Calculated properties

1. RbTa16Si4Te16 (P4/m): r2SCAN+rVV10 ΔHf -0.60 eV per atom
2. defect chalcopyrite cadmium aluminum selenide (No. 82): DFT-r2SCAN total magnetic moment per atom 0.00 Bohr magnetons per atom